First-principles data

When the (10-13) surface of HfTi2N (space group P63/mmc) is calculated with r2SCAN meta-GGA, the workfunction is 4.0 eV.
When a (010) slab of Sc3P2S (space group Immm) is calculated with DFT (PBEsol), the workfunction is 3.5 eV.
We ran r2SCAN meta-GGA on the (120) surface of Hf3Ge (space group P42/n) and found that its workfunction is 3.8 eV.
When the (20-1) surface of Y2RhZn (space group P21/m) is calculated with r2SCAN meta-GGA, the workfunction is 3.1 eV.
When the (210) surface of ZrCoAs (space group Pnma) is calculated with r2SCAN meta-GGA, the workfunction is 3.8 eV.
When a (111) slab of A15 Ta3Sb is calculated with r2SCAN meta-GGA, the workfunction is 3.9 eV.
We ran r2SCAN meta-GGA on the (112) surface of HfTiAs (space group I4/mmm) and found that its workfunction is 3.8 eV.
When a (111) slab of Zr4MnCu (space group I422) is calculated with r2SCAN meta-GGA, the workfunction is 3.6 eV.
We ran r2SCAN meta-GGA on a (01-11) slab of Mo2Zn9Ga3 (space group P-3m1) and found that its workfunction is 4.2 eV.
When the (100) surface of Ta3W2Os (space group Cmmm) is calculated with r2SCAN meta-GGA, the workfunction is 4.8 eV.
When a (01-11) slab of anti-CdI2-type Ta2C is calculated with r2SCAN meta-GGA, the workfunction is 4.5 eV.
When the (100) surface of ErPt2Si2 (space group P4/nmm) is calculated with r2SCAN meta-GGA, the workfunction is 4.4 eV.
When a (001) slab of HfBeBi (space group P4/nmm) is calculated with r2SCAN+rVV10, the workfunction is 4.2 eV.
We ran r2SCAN meta-GGA on a (10-11) slab of Tl3Te2 (space group P-3m1) and found that its workfunction is 4.0 eV.
When a (111) slab of VW (space group Cmmm) is calculated with r2SCAN meta-GGA, the workfunction is 4.9 eV.
We ran r2SCAN+rVV10 on a (102) slab of Ag2CuSbSe4 (space group I-42m) and found that its workfunction is 5.5 eV.
When a (10-13) slab of Ti2IrGa3 (space group P6_3/mmc) is calculated with r2SCAN meta-GGA, the workfunction is 4.2 eV.
When a (120) slab of FeCo2B (space group Pnma) is calculated with r2SCAN meta-GGA, the workfunction is 4.5 eV.
When a (021) slab of BiPd3O6 (space group Cmmm) is calculated with r2SCAN meta-GGA, the workfunction is 5.4 eV.
When the (111) surface of Zr4AuIn3 (space group P4/mmm) is calculated with r2SCAN meta-GGA, the workfunction is 3.8 eV.
When a (100) slab of Cu7Au3 (space group C2/m) is calculated with r2SCAN meta-GGA, the workfunction is 4.7 eV.
When a (10-11) slab of AgGaAl2 (space group R-3m) is calculated with r2SCAN meta-GGA, the workfunction is 4.3 eV.
When a (012) slab of Zr6C2O (space group Pnnm) is calculated with r2SCAN meta-GGA, the workfunction is 3.1 eV.
When the (10-12) surface of Li2CaAu3 (space group P63/mmc) is calculated with r2SCAN meta-GGA, the workfunction is 3.0 eV.